1. Lu2Te3 (space group R-3, no. 148): HISS theoretical VBM–CBM gap 1.91 eV